clean Si(001)-2×1 with rebonded SB steps, reaction SiH3CH3(g) → SiH2CH3* + H* (dissociative adsorption) at the two atoms of the upper terrace's last dimer (bare Si and bare Si), 4.73 nm² cell by RPBE//r²SCAN+rVV10 (remark: not checked against measurements; a structure isn't fully relaxed; the steps were kept buckled, though a level form with spins is lower in some methods) => adsorption energy prior to reaction, negative for binding 0.04 eV